Computed values

step (CH3)3CNH2* → CH3C(CH2)(CH3)NH2* + H* on p-cymene-precovered Ru(0001) (0.6 p-cymene/nm²), 1.59 nm² cell, cymene: p-cymene / rev-vdW-DF2 (remark: this method missed its lab check on clean surfaces' barriers) / reaction barrier measured from the adsorbed reactant: 0.67 eV